Computed values

gaseous Hf(SiH3)Cl3, name: trichloro(silyl)hafnium; ωB97X-D3(BJ); Hf–Si interatomic distance 2.688 Å; center–ligand internuclear distance R(Hf–Cl) 2.315 Å; smallest Cl–Hf–Cl valence angle 114 deg; θ_max(Cl–Hf–Cl) 115 deg; Cl–Hf–Si valence angle 104 deg